Calculated properties

Task: estimate the scalar-relativistic ωB97M-V result for an isolated pair of neutral Ar and Os atoms (lowest electronic state found, relative to the separate atoms) (remark: not checked against measurements).
Answer: interaction energy (0.7 Å apart) 606.2 eV, interaction energy (0.8 Å apart) 366.3 eV and interaction energy (0.9 Å apart) 225.0 eV

Q: What does optB88-vdW//r²SCAN+rVV10 give for the reaction Ru(PhEt)(Et-chd) → Ru(PhEt)* + Et-chd* (Ru(PhEt)(Et-chd) = (1-ethyl-1,4-cyclohexadiene)(ethylbenzene)ruthenium) at a full inhibitor layer of acetylacetone (enol) (bound by Hacac → C5H7O2* + ½ H2; 2.5 per nm²) on bare Ru(0001) (1.57 nm² cell) (remark: not checked against measurements; from a constrained structure, not a true saddle; the inhibitors move aside, over an unknown barrier)?
A: The transition-state energy (relative to the separated reactants) is 2.91 eV, the activation barrier (from the adsorbed state) is 4.15 eV and the shift of the transition-state energy by the inhibitor (inhibited less uninhibited surface, each at its best site) is 4.73 eV.

Task: estimate the HSE06 on r²SCAN geometries result for a Ga atom (neighbours O at 1.78, 1.81 and 1.83 Å; nearest metal Zn at 3.01 Å; 1.86 Å from the defect) at an O vacancy (charge +1; the missing O was bonded to 3 Ga; nearest metals Ga at 1.6 Å, Ga at 1.9 Å, Ga at 2.2 Å, Zn at 3.4 Å and Ga at 3.5 Å) in amorphous oxide of Ga and Zn in the atomic ratio 2:1 (remark: a learned potential made the glass; this form is never the stable one in HSE06).
Answer: net s spin on the atom (in its PAW sphere) 0.014 electrons, net p spin on the atom (in its PAW sphere) 0.037 electrons and net d spin on the atom (in its PAW sphere) 0.014 electrons

Q: What does r²SCAN-D4//ωB97X-D3(BJ) give for the gas-phase ion-pair formation e⁻ + BI → B⁺ + I⁻ + e⁻ (remark: not checked against measurements)?
A: The thermochemical threshold energy at 0 K is 9.24 eV.

Q: What does ωB97M-V/C-PCM//B3LYP-D4 give for the aqueous cleavage of the Si-N bond of SiF3-NHSiH3 (a cluster model of silicon nitride) by acetic acid (3 further explicit waters, etchant at 1 mol/L, associative path) (remark: this method missed its lab check; ωB97M-V's Si-N barriers are far below those from measured etch rates)?
A: The Gibbs energy barrier at 25 °C (largest rise from the reactants or any minimum reached first, even off the path) is 52.3 kJ/mol and the log10 of the Eyring rate per bond in s⁻¹ (25 °C, 1 mol/L of etchant) is 3.6.

Q: What does PBE0-D3(BJ) give for gaseous Rh(Me-amd)3 (Me-amd: N,N'-dimethylacetamidinato)?
A: The shortest Rh-N distance (centre to ligand) is 2.046 Å, the longest Rh-N distance (centre to ligand) is 2.053 Å, the intrinsic atomic orbital charge on the central Rh is 0.99 e and the Bader charge on the central Rh is 1.21 e.

Q: What does LC-ωPBE-D3(BJ)/SMD//B3LYP-D4 give for the aqueous oxidation of the Ge-Si bond of GeH2-Si on an edge of a ten-atom cage cut from silicon and capped with H, as on a (100) face, with Si elsewhere (a cluster model of SiGe) by HO2⁻ (3 further explicit waters, etchant at 1 mol/L, multistep oxidation) (remark: this method missed its lab check)?
A: The Gibbs energy of the reactant complex relative to the separated reactants (25 °C) is 28.6 kJ/mol, the Gibbs energy of the first transition state relative to the separated reactants (Si-O forms, 25 °C) is 41.7 kJ/mol, the Gibbs energy of the intermediate relative to the separated reactants (with the bond whole, 25 °C) is 30.9 kJ/mol, the Gibbs energy of the second transition state relative to the separated reactants (Ge-O forms, Ge-Si breaks and O-O breaks, 25 °C) is 93.1 kJ/mol and the Gibbs energy of the product complex relative to the separated reactants (25 °C) is -373.1 kJ/mol.

Q: What does LAK with a full core hole on r²SCAN geometries give for an O atom (of a hydroxyl; neighbours Zn at 2.03 Å (which has 5 O), Zn at 2.10 Å (4 O), In at 2.23 Å (5 O); H at 0.976 Å; 0.98 Å from the defect) at interstitial H (charge +1; as a hydroxyl; nearest metals Zn at 2.5 Å, Zn at 2.6 Å, In at 2.8 Å, Zn at 2.9 Å and Zn at 3.0 Å) in non-crystalline In–Ga–Zn oxide with [In]:[Ga]:[Zn] = 2:1:2 (smeared by 1 eV, energy axis anchored to the peak position measured for ZnO) (remark: not checked against measurements; a learned potential made the glass)?
A: The peak cross-section of the O K-edge absorption (1st of 4 peaks) is 1.30 Mb, the peak cross-section of the O K-edge absorption (2nd of 4 peaks) is 1.32 Mb, the peak cross-section of the O K-edge absorption (3rd of 4 peaks) is 1.06 Mb and the peak cross-section of the O K-edge absorption (4th of 4 peaks) is 0.36 Mb.

Q: What does ωB97M-V//ωB97X-D3(BJ) give for the gas-phase reaction Hf(CH3O)3Cp + SiH(OSiH3)3 → Hf(Si(OSiH3)3)(CH3O)2Cp + CH3OH (second reactant: a molecular model of a hydride; surface modeled: silica) (remark: not checked against measurements)?
A: The activation enthalpy at 298 K (from separated reactants, singlet path) is 146.7 kJ/mol.

Q: What does transition-state theory on rev-vdW-DF2//r²SCAN+rVV10 give for the reaction N-H* + Hf(MeCp)2Me(OMe) → N-Hf(MeCp)2(OMe)* + CH4 (Hf(MeCp)2Me(OMe) = methoxo(methyl)bis(methylcyclopentadienyl)hafnium) on (3 NH2 + 1 NH3) per 4 top Al atoms on AlN(0001) (surface cell area 1.00 nm², p = 10 Pa) (remark: not checked against measurements; the polar slab has an unscreened field)?
A: The Arrhenius activation energy of desorption of the gaseous product (250 °C) is 0.13 eV and the log10 of the rate constant of desorption of the gaseous product in s⁻¹ (250 °C) is 12.1.

Q: What does TASK on r²SCAN geometries give for 3C-SiC (F-43m) with As on 6.25% of the Si sites (3.0×10²¹ cm⁻³) (periodic array of neutral dopants, at the undoped r2SCAN lattice, no spin-orbit coupling) (remark: the same calculation in HSE06 missed its lab check)?
A: The optical effective mass (undoped host with as many electrons in rigid bands) is 0.385 m_e and the unscreened plasma energy (undoped host with as many electrons in rigid bands) is 3.29 eV.

Q: What does r²SCAN+rVV10 give for wurtzite-type Al0.67Sc0.33N with gadolinium substituted on 4.17% of the cation sites (unstressed, disorder represented by a single Al30Sc16Gd2N48 quasirandom cell) (remark: this method missed its lab check)?
A: The electromechanical coupling kt² is 21.8 %.

Task: estimate the DD-PBE0 result for a-In-Ga-Zn-O (In:Ga:Zn = 2:3:1) containing an O_i defect (at a site where it rests at charge 0 as a peroxide ion, with O bonded to Ga at 2.06 Å, Ga at 2.24 Å, In at 2.28 Å, and O bonded to In at 2.19 Å, In at 2.45 Å) (remark: a learned potential made the glass; not checked against measurements, and a related check on crystals missed; one site in one model).
Answer: transition level below conduction band (0/-2) 1.10 eV and transition level above valence band (0/-2) 2.58 eV

Task: estimate the RPBE//r²SCAN+rVV10 result for the etch step (*N)2(*NH)Si(NH2) + FNO(g) → (*N)2(*NH)SiF + NH2(NO)(g) (FNO replacing NH2) on β-Si3N4(0001) with 6.0 × 10^14 cm⁻² NH2 and 6.0 × 10^14 cm⁻² NH (surface unit cell of 1.50 nm²) (remark: not checked against measurements).
Answer: adsorption energy before reaction (negative if bound) -0.03 eV, reaction energy (from the separated reactants to the separated products) -1.55 eV, reaction energy (from the separated reactants to the adsorbed products, before desorption) -1.55 eV and desorption energy of the gaseous product 0.00 eV

Task: estimate the rev-vdW-DF2 result for the reaction CH* → C* + H* on Al/Sc-terminated Al3Sc(111) precovered with 13.8 Al per nm² (1.16 nm² surface supercell) (remark: this method missed its lab check on clean surfaces' barriers).
Answer: activation barrier from the adsorbed reactant 1.53 eV, reverse activation barrier from the separately adsorbed products 0.81 eV and energy of the transition state less that on the clean surface, both relative to the gas -0.55 eV

Task: estimate the r²SCAN+rVV10 with PBEsol's Born charges and ε∞ result for (Zn, Sb) co-doped anatase TiO2 (1 Zn_Ti + 2 Sb_Ti in 8 f.u.) (minimum-energy configuration among those examined, no residual stress, sp. gr. P2, anatase parent-cell axes (a ≤ b), monodomain at constant strain and 0 K) (remark: this method missed its lab check).
Answer: lowest principal static permittivity 18.2, middle principal static permittivity 26.8 and highest principal static permittivity 34.0